Computed values

bare (010) surface of NiSi (space group Pnma, b < a and b < c), N atom (bonded to 2 C and Hf, and to Ni of the surface) of intact adsorbed Hf(NEtMe)4, coverage 0.44 per nm² / r2SCAN+rVV10 (remark: the thin slab distorts; the surface is metastable, as it has a lower form) / smallest bonded N–C distance: 1.48 angstrom / longest N–C bond length: 1.49 angstrom / bond distance R(N–Hf): 2.14 angstrom / nitrogen–nickel bond distance to the surface: 2.06 angstrom / height along the surface normal, measured from the adsorbate-free slab's topmost heavy atom: 2.5 angstrom